Calculated properties

Q: What does r2SCAN meta-GGA give for hydrogen interstitial migration in AuAl₂ (space group No. 225) (highest saddle point along the three-dimensional migration path, H adjacent to 2 Al and 2 Au)?
A: The d_min(H-Al) is 1.74 Å, the d_min(H-Au) is 2.12 Å, the d(H–nearest ideal Al site) is 1.50 Å and the site-to-site distance d for the H jump is 0.84 Å.

Q: What does r2SCAN-D4//ωB97X-D3(BJ) give for the Ir(CO)₂⁻ + H dissociation channel of electron attachment to an isolated IrH(CO)₂ molecule (remark: not checked against measurements)?
A: The 0 K thermochemical threshold energy is 0.65 eV.

Q: What does r2SCAN-D4//PBE0-D3(BJ) give for the gas-phase reaction AlH2(tBu) → AlH + isobutane (remark: not checked against measurements)?
A: The reaction enthalpy ΔHr at T = 298 K is 107.0 kJ/mol.

Q: What does HISS give for the F dopant at the O site of amorphous In-Ga-O with cation ratio In:Ga = 3:1 (Fermi energy set to the CBM, with respect to ½F₂ and ½O₂) (remark: a learned potential made the glass; not checked against measurements; some sites trap no further electrons)?
A: The standard deviation of the site-dependent formation energy for the charge state q = +1 is 0.43 eV.